DFT results

compound & space group & case & theory & result \\
\hline
Hf2PtCu & P4/mmm & - & GGA-PBE & average volume per atom 17.8 Å³/atom \\
orthorhombic CrSBr & Pmmn & two-dimensional structure, N = 2 layers & LDA+U & magnetic moment per atom 1.00 μB per atom \\